crystal	case	theory	remark	effective coordination number of Y	average bond length l<sub>av</sub> of Y [Å]	effective coordination number of Zr	average bond length l<sub>av</sub> of Zr [Å]	effective coordination number of O	average bond length l<sub>av</sub> of O [Å]
polar orthorhombic ZrO<sub>2</sub> (space group 29) with cation-site Y at 12.5% and compensating O vacancies on 3.12% of the O sublattice	(001) film, -2% epitaxial strain, one Zr<sub>28</sub>Y<sub>4</sub>O<sub>62</sub> SQS supercell	r2SCAN+rVV10	a more distorted form of the stress-free polar phase is lower	6.9	2.283	6.5	2.122	3.4	2.134